First-principles data

[DFT-HSE06] interstitial O in the Si4O5N2/Si(001) interface region, 2.7 Å into the amorphous Si4O5N2 from interface 1, bonded to 1 N + 1 Si at charge 0, bonded to 2 Si at charge -2 (remark: one site in one model; not converged with the cell's size; this method missed its lab check): energy of the 0/-1 charge transition level above the valence-band maximum of silicon = 0.43 eV, energy from the 0/-1 defect level up to the conduction band minimum of silicon = 0.70 eV, 0/-1 CTL referenced to the VBM of amorphous Si4O5N2 = 2.83 eV, EC − Et (0/-1, a-Si4O5N2) = 3.17 eV, energy of the -1/-2 charge transition level above the valence-band maximum of silicon = 0.59 eV, energy from the -1/-2 defect level up to the conduction band minimum of silicon = 0.53 eV
[HISS] Si-Si + S complex at a regular bond near the SiO2/Si(001) interface, 0.2 Å into the amorphous SiO2 from interface 2 (remark: one site in one model; one charge is only metastable; includes a wider rearrangement of the stack; the same calculation in HSE06 missed its lab check): energy of the +2/0 charge transition level above the valence-band maximum of silicon = -0.16 eV, energy of the +1/0 charge transition level above the valence-band maximum of silicon = -0.48 eV
[HISS] interstitial H in the HfO2/Si(001) interface region, 0.6 Å into the amorphous HfO2 from interface 2, the lower (001) face of Si against HfO2, bonded to 1 O at charge +1, bonded to 1 Si at charge -1 (remark: one site in one model; the same calculation in HSE06 missed its lab check): energy of the +1/-1 charge transition level above the valence-band maximum of silicon = 1.00 eV